First-principles data

We ran GGA-PBE on Hg2PbGeO6 (R32) (2 + 2 superlattice) and found that its calculated band gap is 0.0 eV.

When a 2D sheet of Al2TeSe (two layers, turned 180°, Se over a hollow) is calculated with LDA (remark: doubtful), the electron affinity is 3.7 eV.

When Ta2NbCrP4 (Pmm2) (1 + 1 superlattice) is calculated with GGA-PBEsol, the density of states within about 0.4 eV of the Fermi level is 0.407 states/eV per atom.

When a sheet of TiSe2 (two layers, turned 180°, Se over Ti) is calculated with optB88-vdW, the density of states within about 0.2 eV of the Fermi level is 0.297 states/eV per atom.

When AlInB2N4 (P3m1) (1 + 1 superlattice) is calculated with HSE06@PBE, the calculated band gap is 2.1 eV.

When a sheet of GaS (two layers, turned 180°, S over Ga) is calculated with PBE+D3(BJ), the ionization potential is 6.0 eV.

We ran LDA on HfSnCl8 (P-1) (2 + 2 superlattice) (remark: doubtful) and found that its hole mass (harmonic mean over directions) is 1.884 m_e.

We ran LDA on a sheet of WSSe (remark: doubtful: it includes the strain energy of another functional's geometry) and found that its formation energy is -0.8 eV/atom.

We ran rev-vdW-DF2 on a sheet of FeBr2 (two layers, parallel, Br over Br) and found that its magnetic moment is 1.3 μB/atom.

When RbYF4 (R-3m) is calculated with GGA-PBEsol, the formation energy is -3.7 eV/atom.

We ran LDA on a 2D sheet of InGaSeTe (two layers, turned 180°, Te over Se) (remark: doubtful) and found that its electron affinity is 4.7 eV.

We ran GLLB-SC on Ba2ZrTiO6 (P4/mmm) (1 + 1 superlattice) (remark: doubtful) and found that its electron effective mass is 0.92 m_e.

We ran GGA-PBE on Al2SbAs (P-4m2) (2 + 2 superlattice) and found that its electron effective mass is 0.10 m_e.

When Cs2IBr (Pmma) (2 + 2 superlattice) is calculated with GGA-PBEsol, the formation energy is -1.8 eV/atom.

We ran LDA on WSiGe (Cmme) (2 + 2 superlattice) and found that its elastic Debye temperature is 540.9 K.

We ran GGA-PBE on ScInN2 (P3m1) (2 + 2 superlattice) and found that its electron effective mass is 0.21 m_e.